{"formula": "HgPbF8", "sg": "C2/m", "xc": "r2SCAN", "formation energy [eV per atom]": -1.48}
{"formula": "CsTl2InF6", "sg": "R3", "xc": "PBE0", "volume [Å³ per atom]": 21.2}